{"compound": "formation of SiHF(GeH₃)(SiH₃) and SiH₄ from HF and SiH(GeH₃)(SiH₃)₂ in aqueous solution", "system": "in pure water, 1 M undissociated molecules, continuum solvation only", "method": "LC-ωPBE-D3(BJ)/SMD//B3LYP-D4", "remark": "checked against only a few measurements; the continuum hydrates HF too weakly", "Gibbs energy of reaction at 25 °C [kJ/mol]": -78.1}
{"compound": "rhodium silicide", "space_group": "Pnma", "system": "bound O–vacancy pair, with the vacancy on the Si site,, O coordinated by 2 Si and 1 Rh", "method": "r2SCAN meta-GGA", "vibrational energy ħω of O in the fixed host (lowest of three modes) [meV]": 39, "vibrational energy ħω of O in the fixed host (middle of three modes) [meV]": 49, "vibrational energy ħω of O in the fixed host (highest of three modes) [meV]": 51}
{"compound": "reaction Mo(N(CH3)2)4* + O* → Mo(CH3NCH2)(N(CH3)2)3* + OH* on Mo(110) precovered with 4.6 O per nm²", "system": "surface cell area 1.75 nm²", "method": "rev-vdW-DF2", "remark": "this method missed its lab check on clean surfaces' barriers", "activation barrier from the separately adsorbed reactants [eV]": 1.26}
{"compound": "amorphous InZnO_x (In/Zn = 1/1)", "system": "10 non-hydroxyl O atoms (those within 4 Å of the defect) at interstitial H (charge -1; as a hydroxyl; nearest metals Zn at 2.4 Å, Zn at 2.5 Å, In at 2.5 Å, In at 2.6 Å and In at 2.7 Å)", "method": "r2SCAN meta-GGA", "remark": "not checked against measurements; a learned potential made the glass; it may ionize in a larger cell; metals trap two of the electrons, and in HSE06 such forms are almost never as stable as charge +1; includes a lasting rearrangement of the glass; without the cell's charged background, about 0.2 eV higher per unit of positive charge", "mean initial-state O 1s binding-energy shift (relative to the same atoms without the defect) [eV]": -0.20}
{"compound": "In-Ga-Zn oxide (amorphous, 5:1:3 metal atomic ratio)", "system": "Ga atom (neighbours O at 1.82, 1.83 and 1.88 Å; nearest metal Ga at 3.04 Å; 1.84 Å from the defect) with the most spin in its sphere at an O vacancy (charge +1; the missing O was bonded to 1 Ga and 2 Zn; nearest metals Ga at 1.8 Å, Zn at 2.0 Å, Zn at 2.2 Å, In at 2.9 Å and Ga at 3.4 Å)", "method": "r2SCAN meta-GGA", "remark": "not checked against measurements; a learned potential made the glass; this method's Ga and In couplings were 30 to 70% too small in two measured radicals; the isotropic part lacks core polarization; this form is never the stable one in HSE06", "isotropic ⁶⁹Ga hyperfine coupling [MHz]": 903, "principal ⁶⁹Ga hyperfine value (smallest in size) [MHz]": 852, "principal ⁶⁹Ga hyperfine value (middle in size) [MHz]": 854, "principal ⁶⁹Ga hyperfine value (largest in size) [MHz]": 1003}
{"compound": "wurtzite gallium nitride", "system": "nitrogen–gallium divacancy, charge +3, spin 3/2, about Cs symmetry, nucleus: Ga with 4 N at 1.93 to 1.94 Å, 1.94 Å from the atom with the most spin, mean of 2 alike, the lower in isotropic coupling's size of 2 such", "method": "r2SCAN on HSE06 geometries", "remark": "a state with opposed spins is lower; the ground state is unsure", "net spin on the atom (in its Voronoi cell) [electrons]": -0.003}
{"compound": "bare Ru(0001)", "system": "reaction [C6H4N3]H* + Hf(NMe2)4 → [C6H4N3]Hf(NMe2)3* + HNMe2 (Hf(NMe2)4 = tetrakis(dimethylamido)hafnium) at a full inhibitor layer of benzotriazole (bound by benzotriazole → C6H5N3*; 1.9 per nm²), 1.57 nm² cell", "method": "optB88-vdW//r2SCAN+rVV10", "remark": "not checked against measurements; a higher saddle may lie on the way", "transition-state energy (relative to the separated reactants) [eV]": -0.82, "activation barrier (from the adsorbed state) [eV]": 0.47}
{"compound": "a-HfO₂ (6.7 OH/nm²)", "system": "reaction O-[C3H9Si]* + Hf(MeCp)2Me2 → O-Hf(MeCp)2Me* + [C3H9Si]Me (Hf(MeCp)2Me2 = dimethylbis(methylcyclopentadienyl)hafnium) at a full inhibitor layer of (dimethylamino)trimethylsilane (bound by SiMe3(NMe2) + H* → SiC3H9* + C2H7N; 2.5 per nm²), 1.19 nm² supercell", "method": "HSE06-D3(BJ)//r2SCAN+rVV10", "remark": "not checked against measurements; from a constrained structure, not a true saddle; one patch of a glass that a learned potential made", "transition-state energy (relative to the separated reactants) [eV]": 2.94, "activation barrier (from the adsorbed state) [eV]": 3.84}
{"compound": "α-cristobalite SiO2(101) with 4.9 single silanols per nm²", "system": "band of the bend of OH bonded to Si (mixed with the motion of the slab's own bonds; the higher in wavenumber of 2 such; 2 modes per cell) at the reacting site before the step O-H* + SiMe3Cl → O-SiMe2Cl* + CH4, 1.6 nm² cell", "method": "r2SCAN+rVV10", "share of the named motion in the band [%]": 70}
{"compound": "Pd–I pair (neutral atoms, isolated)", "system": "lowest state found, E(AB) − E(A) − E(B)", "method": "scalar-relativistic r2SCAN", "remark": "not checked against measurements", "interaction energy (0.8 Å apart) [eV]": 677.2, "interaction energy (0.9 Å apart) [eV]": 429.4, "interaction energy (1 Å apart) [eV]": 274.8, "interaction energy (1.1 Å apart) [eV]": 174.5, "interaction energy (1.2 Å apart) [eV]": 110.7, "interaction energy (1.3 Å apart) [eV]": 70.38}
{"compound": "gaseous IrO2⁻", "system": "singlet, anion of: iridium dioxide", "method": "ωB97X-D3(BJ)", "harmonic wavenumber (mode 1 of 4 in ascending order) [cm-1]": 95, "harmonic wavenumber (mode 2 of 4 in ascending order) [cm-1]": 96, "harmonic wavenumber (mode 3 of 4 in ascending order) [cm-1]": 990, "harmonic wavenumber (mode 4 of 4 in ascending order) [cm-1]": 1041}
{"compound": "bare Si(100), with buckled dimers (p(2×2))", "system": "reaction AlMe3 → AlMe2* + Me* (dissociative adsorption), 1.18 nm² supercell", "method": "RPBE//r2SCAN+rVV10", "remark": "not checked against measurements", "reaction energy (from the separated reactants to the product) [eV]": -1.69, "reaction energy (from the separated reactants to the product, at the best site found) [eV]": -1.83}